{"compound": "Ti₆Al₂C", "space_group": "No. 164", "method": "r2SCAN", "formation energy from the elements [eV per atom]": -0.48}
{"compound": "In₃Se₂S₂", "space_group": "No. 12", "method": "r2SCAN", "formation energy from the elements [eV per atom]": -0.67}
{"compound": "Th₄Rh₁₂Ga", "space_group": "No. 229", "method": "r2SCAN", "formation energy from the elements [eV per atom]": -0.77}
{"compound": "VFe₃Si₂", "space_group": "No. 12", "system": "non-spin-polarized", "method": "r2SCAN", "formation energy from the elements [eV per atom]": -0.28}
{"compound": "Co3PtTe8", "space_group": "C2/m", "method": "r²SCAN+rVV10", "formation energy from the elements [eV per atom]": -0.23}
{"compound": "AgHg2GaSe4", "space_group": "I-42m", "method": "HSE06", "formation energy from the elements [eV per atom]": -0.45}
{"compound": "Zr₃WN₆", "space_group": "No. 206", "method": "r2SCAN", "formation energy from the elements [eV per atom]": -1.39}
{"compound": "TlYSe₄", "space_group": "No. 125", "method": "r2SCAN", "formation energy from the elements [eV per atom]": -1.06}